Within r2SCAN, an In atom (bonded to 5 O; 3.62 Å from the defect) at an O vacancy (charge +2; the missing O was bonded to 2 Ga and 2 Zn; nearest metals Ga at 2.1 Å, Zn at 2.2 Å, Zn at 2.5 Å, Ga at 2.6 Å and Ga at 3.4 Å) in amorphous In-Ga-Zn oxide (In:Ga:Zn = 1:2:1) (remark: not checked against measurements; a learned potential made the glass; without the cell's charged background, about 0.2 eV higher per unit of positive charge; with the core hole its sign may differ) is found to have an initial-state indium 1s core-electron binding energy minus its mean value in the film without defects of 0.46 eV and an initial-state In 1s core-level shift (CLS) from the same atom's binding energy in the pristine structure of 0.06 eV.